Computed values

Task: estimate the SevenNet-l3i5 (machine-learned potential) result for In2TaScAs2 in F222, No. 22 (+2.25% biaxial strain parallel to (001)).
Answer: cell volume per atom 20.2 Å³ per atom

Task: estimate the SevenNet-l3i5 (machine-learned potential) result for Mn3AlC in Pm-3m (at 2.5 GPa).
Answer: cell volume per atom 10.9 Å³ per atom

Task: estimate the MACE-MPA-0 (machine-learned potential) result for zirconium silicate in C2/m, No. 12.
Answer: wavenumber of the lowest-lying optical phonon at the Brillouin zone centre (negative if imaginary) -219.7 cm⁻¹

Task: estimate the r2SCAN+rVV10 result for In2Cu3Ni3 in R3m, No. 160 (at 3 GPa).
Answer: N(E) within ~0.2 eV of EF 0.510 states/eV per atom

Task: estimate the mBJ result for Al3Ga3In2N8 in Pm, No. 6 (-1% biaxial strain parallel to (001)).
Answer: hole effective mass mh* harmonically averaged over directions 0.844 m_e

Task: estimate the PET-OMat-S (machine-learned potential) result for WHfO5 in Pm, No. 6 (-3% biaxial strain parallel to (010)).
Answer: energy difference ΔE with respect to the unstrained lattice 33.70 meV/atom and mean biaxial stress (tension positive) -12.83 GPa

Task: estimate the HSE06@PBE result for BeLiAs in P4/nmm, No. 129 (+1.5% biaxial strain parallel to (110)).
Answer: computed bandgap energy 1.69 eV

Task: estimate the GGA-PBE result for In5Bi3 in I4/mcm (+1.5% uniaxial strain along [110]).
Answer: cell volume per atom 29.6 Å³ per atom